Simulation summary

SevenNet-0 (machine-learned potential) run on TiReSi [P-62m] finished: ΔE_f = -0.76 eV/atom
DFT (PBEsol) run on orthorhombic ordered TiGa0.5Al0.5 (1 1 0) surface [Pmmm], slab thickness = 4.6 Å finished: D(E) averaged from about 0.2 eV below to about 0.2 eV above E_F = 1.639 states/eV per atom
DFT (PBEsol) run on tetragonal YPt2Si2 [P4/nmm] finished: unit cell dimension a = 4.145 Å, unit-cell edge length c = 9.826 Å
DFT (PBEsol) run on trigonal ordered PbS0.5Se0.5 (11-20) surface [P3m1], slab thickness = 5.0 Å finished: mean nearest-neighbour distance = 2.739 Å, geometric slab thickness excluding atomic radii = 2.640 Å, shortest interatomic distance = 2.707 Å